DFT results

Task: estimate the r²SCAN ΔSCF result for a Ga atom (with a share of the trapped electrons; neighbours O at 1.78, 1.96 and 2.01 Å; nearest metal Ga at 2.38 Å; 3.2 Å from the defect) at interstitial H (charge -1; as a hydroxyl; nearest metals Ga at 2.4 Å, Ga at 2.5 Å, Ga at 2.9 Å, Ga at 3.0 Å and Ga at 3.2 Å) in amorphous Ga-Zn oxide (Ga:Zn = 5:1) (remark: not checked against measurements; a learned potential made the glass; metals trap two of the electrons; includes a lasting rearrangement of the glass; without the cell's charged background, about 0.2 eV higher per unit of positive charge).
Answer: Ga 2p BE shift vs. mean Ga BE of the defect-free film -0.84 eV

Task: estimate the HSE06 ΔSCF on r²SCAN geometries result for a random atom in amorphous indium gallium zinc oxide with an atomic ratio of In:Ga:Zn = 3:1:1 (defects: none) (remark: not checked against measurements; a learned potential made the glass).
Answer: mean Ga 2p core-level binding-energy shift over 16 sites (relative to the Ga mean in the defect-free film) -0.03 eV, Ga 2p chemical shift with respect to the average Ga 2p binding energy in the defect-free film, lowest of 16 sites -0.36 eV, shift in Ga 2p core-electron binding energy (ΔCEBE) from the Ga average of the film without defects, maximum of 16 sites 0.51 eV, site-to-site variation (1σ) in the Ga 2p core-level shift across 16 sites 0.24 eV, Ga 2p ⟨ΔEb⟩ over the 10 sites with bonds to 4 O (zero at the mean Ga binding energy of the film without defects) 0.01 eV and Ga 2p ⟨ΔEb⟩ over the 6 sites with bonds to 5 O (zero at the mean Ga binding energy of the film without defects) -0.09 eV

Task: estimate the HSE06 ΔSCF on r²SCAN geometries result for a Ga atom (neighbours O at 1.90, 1.91, 1.97 and 2.02 Å; H at 1.72 Å; nearest metal Ga at 3.11 Å; 1.72 Å from the defect) at an O vacancy with one H 4.4 Å away (charge +1; as H on metal; the missing O was bonded to 1 In and 2 Ga; the metals nearest to the vacant site are Ga at 2.1 Å, Ga at 2.5 Å, In at 2.7 Å, In at 3.1 Å and Ga at 3.2 Å) in indium gallium oxide (amorphous, 2 In per 1 Ga) (remark: not checked against measurements; a learned potential made the glass; without the cell's charged background, about 0.2 eV higher per unit of positive charge).
Answer: Ga 2p BE shift vs. mean Ga BE of the defect-free film 0.01 eV

Q: What does HSE06 ΔSCF give for a Ga atom (bonded to 1 H at 1.60 Å and 3 O at 1.81 to 1.88 Å; bonded to the added H; 0.6 Å into the β-Ga2O3 from the interface) at interstitial H (charge -1; 1.1 Å into the β-Ga2O3 from the interface) in a stack of a-SiO2/(-201) β-Ga2O3 heterostructure (remark: atoms' shifts narrowly missed their lab check; one small model of the interface; includes a wider rearrangement of the stack; a lower structure may be missing)?
A: The Ga 2p core-level binding-energy shift vs. the mean line in undefected β-Ga2O3 is -0.61 eV.

Task: estimate the HSE06 ΔSCF on r²SCAN geometries result for interstitial rhodium in wurtzite GaN (P6_3mc, hexagonal) (charge -1, atom: Ga with 4 N at 1.93 to 2.01 Å and 1 Rh at 2.49 Å, 2.5 Å from the defect) (remark: such values missed their lab check, which had only other elements).
Answer: change in gallium 2p binding energy from its perfect-crystal value -0.84 eV

Task: estimate the LAK ΔSCF on r²SCAN geometries result for a Ga atom (neighbours O at 1.87, 1.89, 1.95 and 2.20 Å; H at 1.62 Å; nearest metal Zn at 3.03 Å; 1.62 Å from the defect) at an O vacancy holding one H (charge -1; as H on metal; the missing O was bonded to 1 In, 1 Ga and 2 Zn; nearest metals Ga at 1.8 Å, Zn at 1.8 Å, In at 2.4 Å, Zn at 2.4 Å and Ga at 2.6 Å) in amorphous indium gallium zinc oxide with an atomic ratio of In:Ga:Zn = 3:2:1 (remark: not checked against measurements; a learned potential made the glass; it may ionize in a larger cell; metals trap two of the electrons, and in HSE06 such forms are almost never as stable as charge +1; without the cell's charged background, about 0.2 eV higher per unit of positive charge).
Answer: Ga 2p BE shift vs. mean Ga BE of the defect-free film -0.23 eV

Q: What does r²SCAN ΔSCF give for a Ga atom (neighbours O at 1.79, 1.84, 1.88 and 1.90 Å; nearest metal Zn at 2.89 Å; 2.29 Å from the defect) at interstitial H (charge +1; as a hydroxyl; nearest metals Ga at 2.3 Å, Zn at 2.4 Å, Ga at 2.5 Å, Ga at 2.5 Å and Zn at 2.6 Å) in gallium zinc oxide (amorphous, 2 Ga per 1 Zn) (remark: not checked against measurements; a learned potential made the glass; without the cell's charged background, about 0.2 eV higher per unit of positive charge)?
A: The Ga 2p BE shift vs. mean Ga BE of the defect-free film is 0.22 eV.

Q: What does r²SCAN ΔSCF on HSE06 geometries give for a Ga atom (bonded to 1 H at 1.54 Å and 3 N at 1.96 to 2.01 Å; bonded to the added H; 0.7 Å into the GaN from the interface) at an N vacancy with added 2 H (charge +1; 0.3 Å into the amorphous SiO2 from the interface) in a stack of GaN(1-100) with an overlayer of SiO2 (remark: atoms' shifts narrowly missed their lab check; one small model of the interface; atoms move off their sites; a lower structure may be missing)?
A: The Ga 2p core-level shift relative to the mean binding energy inside defect-free GaN is 0.28 eV.

Q: What does HSE06 ΔSCF on r²SCAN geometries give for a Ga atom (with a share of the trapped electrons; neighbours O at 1.87, 1.89 and 1.92 Å; nearest metal Ga at 2.46 Å; 1.53 Å from the defect) at an O vacancy (charge 0; the missing O was bonded to 3 Ga; nearest metals Ga at 1.4 Å, Ga at 1.5 Å, Ga at 2.8 Å, Ga at 3.2 Å and Ga at 3.3 Å) in amorphous Ga2O3 (remark: not checked against measurements; a learned potential made the glass)?
A: The Ga 2p BE shift vs. mean Ga BE of the defect-free film is -0.57 eV.

Q: What does PBEsol ΔSCF on r²SCAN geometries give for a complex of substitutional gallium on the hafnium site and substitutional aluminum on the hafnium site in ordered Hf0.5Zr0.5O2 (Pc, monoclinic) (polar orthorhombic phase, Hf and Zr in alternate (001) planes, charge -2, atom: Ga with 6 O at 1.94 to 2.28 Å, part of the defect) (remark: such values missed their lab check, which had only other elements)?
A: The Ga 2p BE shift referenced to the gallium-on-hafnium defect with charge -1 is -0.16 eV.

Q: What does LAK ΔSCF on r²SCAN geometries give for a Ga atom (with a share of the trapped electrons; neighbours O at 1.93, 1.96 and 2.00 Å; nearest metal In at 2.80 Å; 1.57 Å from the defect) at an O vacancy (charge 0; the missing O was bonded to 3 In and 1 Ga; nearest metals Ga at 1.6 Å, In at 2.1 Å, In at 2.6 Å, In at 2.6 Å and Ga at 3.6 Å) in indium gallium oxide (amorphous, 1 In per 1 Ga) (remark: not checked against measurements; a learned potential made the glass)?
A: The Ga 2p BE shift vs. mean Ga BE of the defect-free film is -0.10 eV.

Task: estimate the r²SCAN ΔSCF result for a Ga atom (with a share of the trapped electrons; neighbours O at 1.87, 1.88 and 1.92 Å; nearest metal Ga at 2.41 Å; 2.88 Å from the defect) at interstitial H (charge -1; as a hydroxyl; nearest metals Ga at 2.6 Å, Ga at 2.7 Å, Ga at 2.8 Å, Ga at 2.9 Å and Ga at 3.0 Å) in indium gallium oxide (amorphous, 1 In per 5 Ga) (remark: not checked against measurements; a learned potential made the glass; metals trap two of the electrons, and in HSE06 such forms are almost never as stable as charge +1; includes a lasting rearrangement of the glass; without the cell's charged background, about 0.2 eV higher per unit of positive charge).
Answer: Ga 2p BE shift vs. mean Ga BE of the defect-free film -0.62 eV

Task: estimate the HSE06 ΔSCF on r²SCAN geometries result for a Ga atom (neighbours O at 1.86, 1.87 and 1.87 Å; H at 1.64 Å; nearest metal Ga at 3.01 Å; 1.64 Å from the defect) at interstitial H (charge -1; as H on metal; nearest metals Ga at 1.6 Å, In at 1.9 Å, Ga at 2.9 Å, In at 3.3 Å and Ga at 3.4 Å) in amorphous In-Ga-Zn oxide (In:Ga:Zn = 2:3:1) (remark: not checked against measurements; a learned potential made the glass; usually not the lowest form at this charge; includes a lasting rearrangement of the glass; without the cell's charged background, about 0.2 eV higher per unit of positive charge).
Answer: Ga 2p BE shift vs. mean Ga BE of the defect-free film 0.07 eV

Task: estimate the HSE06 ΔSCF on r²SCAN geometries result for a Ga atom (neighbours O at 1.81, 1.84, 1.86 and 1.90 Å; nearest metal Zn at 3.01 Å) in amorphous indium gallium zinc oxide with an atomic ratio of In:Ga:Zn = 1:3:6 (quenched, defect-free, sample ID 7) (remark: not checked against measurements; a learned potential made the glass).
Answer: Ga 2p BE shift vs. mean Ga BE of the defect-free film 0.09 eV

Task: estimate the PBEsol ΔSCF on r²SCAN geometries result for a complex of substitutional zirconium on the aluminum site and substitutional gallium on the aluminum site in sapphire (Al2O3) (charge -1, atom: Ga with 3 O at 1.92 Å, part of the defect) (remark: such values missed their lab check, which had only other elements).
Answer: Ga 2p BE shift referenced to the gallium-on-aluminum defect with charge 0 -2.02 eV

Task: estimate the r²SCAN ΔSCF result for a Ga atom (neighbours O at 1.84, 1.86 and 1.89 Å; H at 1.59 Å; nearest metal Ga at 3.06 Å; 1.59 Å from the defect) at an O vacancy holding one H (charge -1; as H on metal; the missing O was bonded to 1 In and 3 Ga; nearest metals Ga at 1.8 Å, Ga at 2.0 Å, In at 2.5 Å, Ga at 2.5 Å and Ga at 3.1 Å) in amorphous indium gallium zinc oxide with an atomic ratio of In:Ga:Zn = 1:4:1 (remark: not checked against measurements; a learned potential made the glass; metals trap two of the electrons, and in HSE06 such forms are almost never as stable as charge +1; without the cell's charged background, about 0.2 eV higher per unit of positive charge).
Answer: Ga 2p BE shift vs. mean Ga BE of the defect-free film -0.11 eV

Q: What does LAK ΔSCF on r²SCAN geometries give for a Ga atom (with a share of the trapped electrons; neighbours O at 1.91, 1.93 and 1.95 Å; nearest metal Zn at 2.52 Å; 2.56 Å from the defect) at interstitial H (charge -1; as a hydroxyl; nearest metals Zn at 2.4 Å, Ga at 2.6 Å, Zn at 2.6 Å, Ga at 2.7 Å and Zn at 2.8 Å) in amorphous indium gallium zinc oxide with an atomic ratio of In:Ga:Zn = 1:1:4 (remark: not checked against measurements; a learned potential made the glass; the structure isn't a minimum in HSE06; it may ionize in a larger cell; metals trap two of the electrons, and in HSE06 such forms are almost never as stable as charge +1; includes a lasting rearrangement of the glass; without the cell's charged background, about 0.2 eV higher per unit of positive charge)?
A: The Ga 2p BE shift vs. mean Ga BE of the defect-free film is -0.77 eV.

Task: estimate the PBEsol ΔSCF on r²SCAN geometries result for a complex of substitutional silicon on the arsenic site and substitutional magnesium on the gallium site in zinc-blende GaAs (F-43m, cubic) (charge 0, atom: Ga with 1 Si at 2.38 Å and 3 As at 2.45 to 2.51 Å, 2.4 Å from the defect) (remark: such values missed their lab check, which had only other elements; one k-point can split like atoms by about 0.3 eV; less sure, as charge may have moved towards the hole).
Answer: change in gallium 2p binding energy from its perfect-crystal value -0.28 eV

Q: What does HSE06 ΔSCF on r²SCAN geometries give for the nearest metal to an H on metal at an O vacancy holding two H (charge +2) in amorphous indium gallium zinc oxide with an atomic ratio of In:Ga:Zn = 1:3:2 (remark: not checked against measurements; a learned potential made the glass; without the cell's charged background, about 0.2 eV higher per unit of positive charge; some sites include a lasting rearrangement of the glass)?
A: The avg. ΔBE(Ga 2p) (7 Ga sites, vs. mean Ga BE of the defect-free film) is 0.46 eV, the lower end of the range of Ga 2p binding-energy shifts ΔEb at 7 Ga sites (zero at the Ga mean of the film without defects) is -0.21 eV and the Ga 2p core-level binding energy shift relative to the Ga average in the defect-free film (maximum over 7 sites where the atom is Ga) is 0.90 eV.

Q: What does HSE06 ΔSCF on r²SCAN geometries give for a metal with a share of the trapped electrons at an O vacancy (charge 0) in InGaZnO4 in a low-density amorphous state at 4.75 g/cm³ (remark: not checked against measurements; a learned potential made the glass; some sites aren't minima in HSE06; some sites include a lasting rearrangement of the glass)?
A: The avg. ΔBE(Ga 2p) (18 Ga sites, vs. mean Ga BE of the defect-free film) is -0.48 eV, the lower end of the range of Ga 2p binding-energy shifts ΔEb at 18 Ga sites (zero at the Ga mean of the film without defects) is -1.01 eV, the Ga 2p core-level binding energy shift relative to the Ga average in the defect-free film (maximum over 18 sites where the atom is Ga) is -0.07 eV, the site-to-site variation (1σ) in the Ga 2p core-level shift across the 18 sites where the atom in question is Ga is 0.32 eV, the avg. ΔBE(In 3d) (34 In sites, vs. mean In BE of the defect-free film) is -0.30 eV and the lower end of the range of In 3d binding-energy shifts ΔEb at 34 In sites (zero at the In mean of the film without defects) is -1.17 eV.

Q: What does LAK ΔSCF on r²SCAN geometries give for the nearest metal to an H on metal at interstitial H (charge -1) in gallium zinc oxide (amorphous, 1 Ga per 1 Zn) (remark: not checked against measurements; a learned potential made the glass; without the cell's charged background, about 0.2 eV higher per unit of positive charge; some sites include a lasting rearrangement of the glass; most sites probably have a lower form)?
A: The avg. ΔBE(Ga 2p) (9 Ga sites, vs. mean Ga BE of the defect-free film) is -0.25 eV, the lower end of the range of Ga 2p binding-energy shifts ΔEb at 9 Ga sites (zero at the Ga mean of the film without defects) is -0.45 eV and the Ga 2p core-level binding energy shift relative to the Ga average in the defect-free film (maximum over 9 sites where the atom is Ga) is 0.17 eV.

Task: estimate the r²SCAN ΔSCF on HSE06 geometries result for a Ga atom (bonded to 3 O at 1.82 to 1.96 Å and 1 Zn at 2.40 Å; 2.0 Å from the defect's centre; 2.6 Å into the amorphous InGaZn4O7 from the interface) at an O vacancy (charge 0; 2.0 Å into the amorphous InGaZn4O7 from the interface) in a stack of HfO2 on InGaZn4O7 (both amorphous) (remark: atoms' shifts narrowly missed their lab check; one small model of the interface; includes a wider rearrangement of the stack; atoms move off their sites).
Answer: Ga 2p core-level shift relative to the same atom in the defect-free structure -0.46 eV

Task: estimate the r²SCAN ΔSCF result for a Ga atom (neighbours O at 1.91, 1.94, 2.01 and 2.11 Å; H at 1.60 Å; nearest metal Ga at 3.11 Å; 1.6 Å from the defect) at interstitial H (charge -1; as H on metal; nearest metals Ga at 1.6 Å, Ga at 2.9 Å, In at 2.9 Å, In at 3.0 Å and Ga at 3.2 Å) in indium gallium oxide (amorphous, 3 In per 1 Ga) (remark: not checked against measurements; a learned potential made the glass; usually not the lowest form at this charge; without the cell's charged background, about 0.2 eV higher per unit of positive charge).
Answer: Ga 2p BE shift vs. mean Ga BE of the defect-free film -0.56 eV

Q: What does HSE06 ΔSCF on r²SCAN geometries give for a Ga atom (with a share of the trapped electrons; neighbours O at 1.85, 1.86 and 2.00 Å; nearest metal In at 2.79 Å; 1.47 Å from the defect) at an O vacancy (charge 0; the missing O was bonded to 2 In and 1 Ga; nearest metals Ga at 1.5 Å, In at 1.8 Å, In at 2.3 Å, Ga at 3.4 Å and Ga at 3.4 Å) in indium gallium oxide (amorphous, 1 In per 2 Ga) (remark: not checked against measurements; a learned potential made the glass)?
A: The Ga 2p BE shift vs. mean Ga BE of the defect-free film is -0.44 eV.